Computed values

We ran r2SCAN on Be2SeS (space group I-42d) (remark: signs depend on the cell's orientation) and found that its electrons' part of the Pockels coefficient (r63) is 0.45 pm/V and its electrons' part of the Pockels coefficient (r41) is 0.45 pm/V. We ran r2SCAN on GaSi₃C₃N (space group No. 6) (remark: signs depend on the cell's orientation) and found that its electrons' part of the Pockels coefficient (r62) is 0.53 pm/V, its electrons' part of the Pockels coefficient (r53) is 0.51 pm/V, its electrons' part of the Pockels coefficient (r21) is 0.56 pm/V, its electrons' part of the Pockels coefficient (r11) is -0.56 pm/V, its electrons' part of the Pockels coefficient (r33) is -0.15 pm/V and its electrons' part of the Pockels coefficient (r31) is 0.54 pm/V. When GaAl2N3 (space group Cm) is calculated with r2SCAN (remark: signs depend on the cell's orientation), the electrons' part of the Pockels coefficient (r51) is 0.02 pm/V, the electrons' part of the Pockels coefficient (r11) is 0.22 pm/V, the electrons' part of the Pockels coefficient (r13) is 0.02 pm/V, the electrons' part of the Pockels coefficient (r21) is 0.01 pm/V, the electrons' part of the Pockels coefficient (r33) is -0.03 pm/V and the electrons' part of the Pockels coefficient (r62) is 0.01 pm/V. When wurtzite-derived BeSiN₂ is calculated with r2SCAN (remark: signs depend on the cell's orientation), the electrons' part of the Pockels coefficient (r33) is 0.06 pm/V. We ran r2SCAN and r2SCAN+rVV10 on Al₂TeS₂ (space group No. 109) (remark: signs depend on the cell's orientation) and found that its electrons' part of the Pockels coefficient (r51) is 0.19 pm/V, its electrons' part of the Pockels coefficient (r33) is -0.16 pm/V and its electrons' part of the Pockels coefficient (r13) is 0.18 pm/V. We ran r2SCAN on wurtzite BeSe (space group P63mc) (remark: signs depend on the cell's orientation) and found that its electrons' part of the Pockels coefficient (r13) is 0.20 pm/V. We ran r2SCAN and r2SCAN+rVV10 on Al₂TeSe₂ (space group No. 109) (remark: signs depend on the cell's orientation) and found that its electrons' part of the Pockels coefficient (r51) is 0.12 pm/V and its electrons' part of the Pockels coefficient (r13) is 0.12 pm/V. When Be4Si2O7(OH)2 (space group Cmc21) is calculated with r2SCAN (remark: signs depend on the cell's orientation), the electrons' part of the Pockels coefficient (r33) is 0.09 pm/V.